Simulation summary

C₂N₂Nb₃Zr (No. 156) / SevenNet-0 (machine-learned potential) / K0: 243 GPa
CdCu₂SeSiTe₃ (No. 8) / GGA-PBEsol / K0: 59 GPa
Ca-Pd-Au compound CaPd₂Au₄ (No. 139) / PET-MAD-S 1.6 (machine-learned potential) / K0: 110 GPa
Mg-Zr-Al compound MgZr₂Al (No. 123) / PET-OMAD-S (machine-learned potential) / K0: 81 GPa